{"formula": "OSn", "sg": "Pmn21, No. 31", "case": "point defect Cu(i), growth conditions most conducive to defect formation", "xc": "r²SCAN+rVV10 with HSE06 band edges", "E_form (EF at midgap) [eV]": 0.90}
{"formula": "InO3Si", "sg": "P-31m, No. 162", "case": "point defect Cl(O), growth conditions most conducive to defect formation", "xc": "r²SCAN with HSE06 band edges", "E_form (EF at midgap) [eV]": 1.45}
{"formula": "Pt3Rb2S4", "sg": "Fmmm, No. 69", "case": "point defect Vac(S), growth conditions most conducive to defect formation", "xc": "r²SCAN+rVV10 with HSE06 band edges", "E_form (EF at midgap) [eV]": 1.32}
{"formula": "schafarzikite-type O4Sb2Zn", "case": "point defect Te(Sb), growth conditions most conducive to defect formation", "xc": "r²SCAN with HSE06 band edges", "E_form (EF at midgap) [eV]": 1.12}
{"formula": "BCuSSe", "sg": "Cc, No. 9", "case": "point defect Vac(S), growth conditions most conducive to defect formation", "xc": "r²SCAN with HSE06 band edges", "E_form (EF at midgap) [eV]": 2.41}
{"formula": "AgCuGeSe3", "sg": "Cc", "case": "Se vacancy, site 4a at 0.4 0.25 0.1, in the growth that favours it most", "xc": "r²SCAN with HSE06 band edges", "remark": "further charges may be stable", "E_form (EF at midgap) [eV]": 0.90}
{"formula": "Zn2TeSe", "sg": "P-4m2", "case": "Se vacancy, in the growth that favours it most", "xc": "r²SCAN+rVV10 with HSE06 band edges", "E_form (EF at midgap) [eV]": 2.13}
{"formula": "BeS4Zn3", "sg": "I-42m, No. 121", "case": "point defect S(i), growth conditions most conducive to defect formation", "xc": "r²SCAN with HSE06 band edges", "E_form (EF at midgap) [eV]": 2.54}